Calculated properties

Compound & Case & Method & Surface energy [J/m2] & experiment \\
\hline
(10$\bar{1}$0)-oriented hcp silver surface & 4.9 Å thin film & SCC-DFTB (tight binding) & 1.04 & Ag (Fm-3m): mean surface energy = 1.1 J/m² (at the melting point) \\